Calculated properties

Task: estimate the DFT (PBE) result for the (001) surface of Fe2Co in Fmmm (12.1 Å film).
Answer: average distance from each atom to its closest neighbor 2.431 Å, vertical distance between the film's topmost and bottommost nuclei 9.957 Å and shortest interatomic contact 2.418 Å